Formula & Symmetry & System & Method & Remark & Result \\
\hline
adsorbed aluminum atom on the Al-terminated surface of (101)-oriented I4/mmm Al4Ca & - & most stable bulk-truncated termination & r2SCAN meta-GGA & not checked against measurements; this ideal face wouldn't be stable in equilibrium & Vineyard pre-exponential factor of the jump rate across [010] 42 THz; magnitude of the imaginary mode frequency at the saddle point for the hop across [010] 2.3 THz \\
Cl atom loss from gaseous GaCl3(NH3) to form GaCl2(NH3) & - & - & PBE0-D3(BJ)//ωB97X-D3(BJ) & not checked against measurements & BDE(0 K) 4.42 eV \\
CHCHCHCCH adsorbed on Cu(111) & - & - & rev-vdW-DF2 & - & smallest bond length between C of the adsorbate and Cu of the surface 2.03 Å; r_max(C–H), adsorbate-internal bonds 1.11 Å; longest intra-adsorbate C-C bond length 1.43 Å \\
amorphous Ga-Zn oxide (Ga:Zn = 2:1) & - & O atom (bonded to 1 Ga and 2 Zn; 3.01 Å from the defect) at an O vacancy (charge 0; the missing O was bonded to 3 Ga; nearest metals Ga at 1.4 Å, Ga at 1.6 Å, Ga at 2.3 Å, Zn at 3.2 Å and Ga at 3.3 Å) & r2SCAN meta-GGA & such values missed their lab check; a learned potential made the glass & ¹⁷O quadrupolar coupling constant C_Q -4.56 MHz; ηQ 0.49 \\
Ge & Fd-3m & C on Ge's site at the coherent twin boundary on (111), charge 0, relative to its site in the bulk & HSE06 on r2SCAN geometries (VASP) & not checked against measurements & E_site at d = 1.2 Å from the fault center (hexagonal layer) 0.033 eV; site energy ΔE in a cubic (ABC) stacking environment, 2.1 Å from the central plane of the planar defect -0.014 eV \\
perovskite compound CaTiO3 & - & (001) film clamped to the lattice of SrMoO3, space group Pmn21, pseudocubic axes a ≤ b, single domain at 0 K and fixed strain & DFT-LDA & the same calculation in r2SCAN+rVV10 missed its lab check; the cell is polar, so this may be a frozen ferroelectric's response; r2SCAN+rVV10 overestimates undoped CaTiO3's permittivity & avg. static dielectric constant κ 39.5; out-of-plane static dielectric constant 43.1; static dielectric constant ε0 in the a direction 37.7; static κ along the b axis 37.7; static k value in the c direction 43.1 \\
wurtzite CoO(0001) with 5.7 bridging OH per nm² (a model of cobalt's native oxide) & - & reaction HfCl4 → HfCl4* (between the inhibitors) at a full inhibitor layer of aniline (bound by aniline + OH* → C6H6N* + H2O; 3.6 per nm²), 1.40 nm² cell & optB88-vdW//r2SCAN+rVV10 & not checked against measurements; this method nearly closes the oxide's gap & reaction energy with the products still adsorbed, referenced to the separated reactants -2.28 eV \\
Σ77 (8-23)[11-2] symmetric tilt grain boundary in CsCl-type RuAl & - & - & PBEsol + Landauer transport & the same calculation in r2SCAN missed its lab check on pure metals' clean boundaries & resistance-area product 0.805 fΩ m²; average reflection probability R 51.8 %; areal Landauer conductance 0.6433 ×10¹⁵ S/m² \\
AlPt & P2_13 & suspended (100)-oriented film, 0.49 nm in thickness,, thickness: 4 atomic layers, termination on both faces: Al/Pt cut 0.92 Å above the next Al/Pt layer, temperature: 300 K, current direction: more conductive in-plane <100> & PBEsol + non-self-consistent spin-orbit coupling on rescaled r2SCAN geometries & not checked against measurements & conductance per unit width in the ballistic limit 3.97 G₀/nm; ballistic conductance per unit area 0.632 ×10¹⁵ S/m²; ratio of ballistic conductance per cross-sectional area to that of the bulk 3.20; bulk-normalized conductivity (CRTA, same τ as bulk) 3.66 \\
reaction Ir(CH2CHCHCH2)Cp(g) + 9 HCOOH(g) → Ir(s) + 18 CO(g) + 29/2 H2(g) & - & - & ωB97M-V with measured sublimation enthalpies & this method missed its lab check & change in enthalpy on reaction, ΔH, at 298 K 12.80 eV \\
AlAs(110) clean surface & - & reaction Te (adatom) + As (top layer) → Te (top layer) + As (adatom) (an adatom's exchange into the top layer), 1.36 nm² slab cell & rev-vdW-DF2//r2SCAN+rVV10 & not checked against measurements & E_rxn 0.03 eV \\
the gas-phase reaction GaBr3(NCMe) → GaBr3 + MeCN & - & NCMe: acetonitrile & a collision-limit estimate on ωB97M-V//PBE0-D3(BJ) & not checked against measurements & log10 of the upper limit to the high-pressure-limit rate constant (s⁻¹) at 200 °C 8.9; log10 of the upper limit to the high-pressure-limit rate constant (s⁻¹) at 300 °C 10.4; log10 of the upper limit to the high-pressure-limit rate constant (s⁻¹) at 400 °C 11.4 \\